DFT results

r2SCAN meta-GGA gives D019 Fe3Sn (space group P63/mmc) (at 300 K) a wavenumber below which vibrational modes carry 50% of the heat current of 58 1/cm and a wavenumber below which vibrational modes carry 90% of the heat current of 178 1/cm.
r2SCAN+rVV10 gives Cs2NiP2S6 (space group P21/c) (at 300 K) a wavenumber below which vibrational modes carry 50% of the heat current of 33 1/cm and a wavenumber below which vibrational modes carry 90% of the heat current of 134 1/cm.
r2SCAN meta-GGA gives Ca2MoO5 (space group C2) (at 600 K) a wavenumber below which vibrational modes carry 50% of the heat current of 64 1/cm and a wavenumber below which vibrational modes carry 90% of the heat current of 426 1/cm.
r2SCAN meta-GGA gives MoAl3 (space group No. 12) (for T = 300 K) a wavenumber below which vibrational modes carry 50% of the heat current of 99 1/cm and a wavenumber below which vibrational modes carry 90% of the heat current of 239 1/cm.